Task: estimate the HSE06 hybrid DFT result for V_O with 2 N substituting for 2 adjacent O, near the amorphous HfO2/amorphous In2O3 interface (a-HfO2 side of interface 1, d = 0.0 Å) (remark: one site in one model; a lower state of another sort isn't counted; a lower structure may be missing; involves a charge at which two N have bonded as N2 or its anion; the defect moves or rebonds away from this site; an unsure charge correction; its depth differs with its charge; not checked against measurements).
Answer: passivation reaction energy (negative if exothermic) exchanging atoms with N2 molecules and O2 molecules, Fermi level at mid-gap of amorphous In2O3 3.57 eV